Simulation summary

compound & system & functional & remark & Zr 3d5/2 BE (vs. E$_{vac}$ of the adsorbate-free surface, one-point calibration to experiment) [eV] \\
\hline
HfO$_2$($\bar{1}$11) (monoclinic, hydroxylated, 2.3 terminal OH nm⁻² + 2.3 bridging OH nm⁻²) & Zr atom (in C4H12N2Zr; bonded to 2 N, and to 4 O of the surface) of the adsorbed product of the step O-H* + O-Zr(NMe2)3* → (O)2Zr(NMe2)2* + HNMe2 (earlier: Zr(NMe2)4 binds at O-H and loses NMe2 as HNMe2), adsorbed at a surface density of 0.76 × 10¹⁴ per cm² & r2SCAN ΔSCF on r2SCAN+rVV10 geometries & its lab check passed, but had no case like this; its calibration, in a metal, may not carry over; the product may have lower forms; less sure for a transition metal in a compound & 185.55 \\